ordered Sc2AsSe0.5S0.5 [P2/m, monoclinic] by DFT-PBEsol => density of states N(E) averaged over approximately EF ± 0.4 eV 0.388 states/eV per atom